Calculated properties

intermetallic TiZr₂Al (space group No. 139) by GGA-PBEsol → elastic constant C13 80.00 GPa, elastic constant C33 155.8 GPa, elastic constant C44 76.53 GPa, isotropically averaged Drude plasma energy 4.048 eV, in-plane Drude plasma frequency 4.501 eV, c-axis Drude plasma frequency 2.940 eV
intermetallic TaVCr₄Ga₂ (space group No. 139) by MACE-MPA-0 (machine-learned potential) → frequency of the lowest Γ-point optical mode (negative values denote imaginary frequencies) 117.2 cm-1
Fe₃PdC (iron palladium carbide) (space group No. 221) by N12 (remark: without LO-TO splitting) → highest-frequency Γ mode without LO–TO splitting 666 cm-1
Mg₃PtGa₃Ge₂ (magnesium platinum gallium germanide) (space group No. 189) by GGA-PBEsol → mean atomic volume 17.5 A^3/atom
TiZrW2N4 (space group Amm2) by GGA-PBEsol → Debye characteristic temperature from elastic data 676.1 K
Ga4Al2P3As3 (space group P-4m2) by TASK → hole effective mass (harmonic mean over directions) 0.247 m0
RbICl2 (space group P63/mmc) by GAM → m_e* 0.88 m0
intermetallic NiAgIn₂ (space group No. 164) by r²SCAN → density of states N(E) averaged over approximately E_F ± 0.4 eV 0.458 states/eV per atom, highest zone-center phonon frequency of the computed cell 222.0 cm-1
intermetallic TiCoNiAl (space group No. 47) by GGA-PBEsol (remark: without LO-TO splitting) → highest-frequency Γ mode without LO–TO splitting 357 cm-1
CrB-type yttrium monosilicide, -4.5% uniaxial deformation along [010] by WC → mean atomic volume 20.4 A^3/atom
intermetallic ZrTaWMo (space group No. 6) by r²SCAN → formation energy from the elements 0.08 eV per atom
intermetallic NiAu₃Al₈ (space group No. 221) by MS-B86bl → formation energy from the elements -0.52 eV per atom
zinc-blende aluminum monophosphide (space group No. 216), biaxially strained by -0.8% in the (111) plane by SevenNet-l3i5 (machine-learned potential) → mean atomic volume 20.6 A^3/atom
ordered Mg₀.₈₇₅Zn₀.₁₂₅O (space group No. 47) by HSE06+BSE → E_B of the lowest-lying direct exciton 0.865 eV, refractive index n at 589 nm with electron-hole interaction 1.789
Li3MoO3F3 (space group R3), -1% biaxial strain in the (0001) plane by r²SCAN+SOC → strain energy per atom 0.978 meV/atom, average in-plane stress (tensile positive) -1.569 GPa
KBa₂SbO₅ (space group No. 71) by GAM → m_e* 0.46 m0